First-principles data

Crystal	Space group	Case	Method	Remark	Result
hafnon (hafnium(IV) silicate)	-	vacancy on the Si sublattice (VSi), N↑ − N↓ equivalent to 1 μB at q = -3 and 0 μB at q = -4, higher-lying local minimum at q = -3	r²SCAN	one charge is never the lowest (negative U); an unsure charge correction; this method missed its lab check	charge-state transition level (3−/4−) referenced to the VBM 1.85 eV; charge-state transition level (3−/4−) under the CBM 4.14 eV
β-trisilicon tetranitride	-	substitutional C on the N site (CN), N site surrounded by 3 Si atoms averaging 1.73 Å away, m_tot(q = 0) = 1 μB, m_tot(q = -1) = 0 μB, q = -1 not in its ground-state configuration	r²SCAN	this method missed its lab check	charge-state transition level (0/1−) referenced to the VBM 1.93 eV; charge-state transition level (0/1−) under the CBM 3.06 eV
baddeleyite-type hafnium(IV) oxide	-	Cu at an interstitial site (Cu_i), overall spin moment 1 μB when the defect charge is +2, 0 μB when it is +1	r²SCAN	this method missed its lab check	charge-state transition level (2+/1+) referenced to the VBM 1.69 eV; charge-state transition level (2+/1+) under the CBM 2.89 eV
triclinic HfZrO4 (hafnium zirconate)	P-1	substitutional N on the O site (NO), ordered alloy, host site 2i (neighbors: 1 × Hf, 2 × Zr, 1 × O, ⟨d⟩ = 2.20 Å)	HSE	an unsure finite-size correction; the host's gap may be too narrow; not checked against measurements	charge-state transition level (5+/4+) referenced to the VBM 0.81 eV; charge-state transition level (5+/4+) under the CBM 4.64 eV
a vacancy of Se in free-standing monolayer 1T-SnSe2	-	-	r2SCAN+rVV10 + spin-orbit coupling	depends on the cell's size; such values missed their lab check	charge-state transition level (0/2−) referenced to the VBM 1.62 eV; charge-state transition level (0/2−) under the CBM -0.54 eV; defect level ε(0/-2) with respect to the vacuum level -4.68 eV
an adatom of Ru on free-standing monolayer 2H-WSe2	-	-	r2SCAN+rVV10 + spin-orbit coupling	the same atoms are lower as another defect; such values missed their lab check	charge-state transition level (1+/0) referenced to the VBM 0.06 eV; charge-state transition level (1+/0) under the CBM 1.35 eV; defect level ε(+1/0) with respect to the vacuum level -5.03 eV; charge-state transition level (0/1−) referenced to the VBM 1.30 eV; charge-state transition level (0/1−) under the CBM 0.11 eV; defect level ε(0/-1) with respect to the vacuum level -3.79 eV
Ni_Se defect in a free-standing InSe monolayer	-	-	dielectric-dependent range-separated hybrid r2SCAN	the same atoms are lower as another defect; such values missed their lab check	charge-state transition level (1+/0) referenced to the VBM 1.02 eV; charge-state transition level (1+/0) under the CBM 2.16 eV; defect level ε(+1/0) with respect to the vacuum level -5.93 eV; charge-state transition level (0/1−) referenced to the VBM 2.48 eV; charge-state transition level (0/1−) under the CBM 0.69 eV; defect level ε(0/-1) with respect to the vacuum level -4.46 eV
bixbyite diindium trioxide	-	substitutional Cl on the O site (ClO)	DD-RSH-CAM + a hydrogenic model with r2SCAN's band mass	the host's gap may be too wide; this method missed its lab check	charge-state transition level (1+/0) referenced to the VBM 3.65 eV; charge-state transition level (1+/0) under the CBM 0.03 eV
low quartz (silicon(IV) oxide)	-	Cu at an interstitial site (Cu_i), N↑ − N↓ equivalent to 1 μB at q = +2 and 0 μB at q = +1, higher-lying local minimum at q = +1	DD-r2SCAN	-	charge-state transition level (2+/1+) referenced to the VBM 3.46 eV; charge-state transition level (2+/1+) under the CBM 7.12 eV
GaN (gallium mononitride)	-	Rh at an interstitial site (Rh_i), N↑ − N↓ equivalent to 1 μB at q = 0 and 0 μB at q = -1, higher-lying local minimum at q = 0	r²SCAN	this method missed its lab check	charge-state transition level (0/1−) referenced to the VBM 1.96 eV; charge-state transition level (0/1−) under the CBM 0.40 eV
m-zirconium(IV) oxide	-	substitutional Mn on the Zr site (MnZr)	r2SCAN with HSE06 band edges	less sure for a partly filled d or f shell; a charge may not be stable; the host's gap may be too narrow; this method missed its lab check	charge-state transition level (1+/0) referenced to the VBM 0.70 eV; charge-state transition level (1+/0) under the CBM 4.51 eV
interstitial O in amorphous In-Ga-Zn-O with an In:Ga:Zn atomic ratio of 1:3:6	-	at a site where it rests at charge 0 as a peroxide ion, with O bonded to Ga at 1.93 Å, Ga at 1.95 Å, and O bonded to Zn at 1.97 Å, Zn at 2.05 Å	r²SCAN	a learned potential made the glass; not checked against measurements, and a related check on crystals missed; one site in one model	charge-state transition level (0/2−) referenced to the VBM 0.67 eV